Computed values

crystal & space group & system & method & result \\
\hline
orthorhombic MoWSe$_{3}$Te & Pmn2$_{1}$, No. 31 & isolated sheet, 2 layers & PBE+D3(BJ) & mean nearest-neighbour (NN) spacing 2.561 Å; out-of-plane distance between the outermost atoms 10.12 Å; average interlayer spacing 6.549 Å \\
Sn3S2Se4 & C2/m & sheet, 1 layer & PBE+D3(BJ) & mean nearest-neighbour (NN) spacing 2.650 Å; out-of-plane distance between the outermost atoms 3.280 Å; a 3.777 Å; unit-cell parameter b 19.55 Å \\
ordered SnTe$_{1.5}$Se$_{0.5}$ & - & isolated sheet & PBEsol & mean nearest-neighbour (NN) spacing 2.837 Å; out-of-plane distance between the outermost atoms 3.775 Å; a 3.921 Å; unit-cell parameter b 13.94 Å; mean interatomic distance between tellurium and its 3 nearest neighbouring atoms 2.922 Å \\
cubic PbGe & F$\bar{4}$3m, No. 216 & (110)-oriented surface, 9.1 Å film & PBE & mean nearest-neighbour (NN) spacing 2.777 Å; distance between the top and bottom atomic planes of the slab 7.546 Å; smallest interatomic separation 2.753 Å \\
triclinic PbC$_{2}$O$_{4}$ & P$\bar{1}$, No. 2 & isolated sheet, 2 layers & rev-vdW-DF2 & mean nearest-neighbour (NN) spacing 1.426 Å; out-of-plane distance between the outermost atoms 8.415 Å; average interlayer spacing 4.786 Å \\
orthorhombic CsO$_{3}$Cl & Pmn2$_{1}$, No. 31 & (100)-oriented surface, 9.8 Å film & PBE & mean nearest-neighbour (NN) spacing 1.843 Å; distance between the top and bottom atomic planes of the slab 8.579 Å; smallest interatomic separation 1.506 Å \\
monoclinic W$_{3}$VGe$_{2}$Si$_{6}$ & C2/m, No. 12 & (100)-oriented surface, 7.9 Å film & PBEsol & mean nearest-neighbour (NN) spacing 2.528 Å; distance between the top and bottom atomic planes of the slab 7.063 Å; smallest interatomic separation 2.417 Å \\
orthorhombic NbTiSi$_{4}$ & F222, No. 22 & (110)-oriented surface, 4.1 Å film & PBEsol & mean nearest-neighbour (NN) spacing 2.491 Å; distance between the top and bottom atomic planes of the slab 2.277 Å; smallest interatomic separation 2.449 Å \\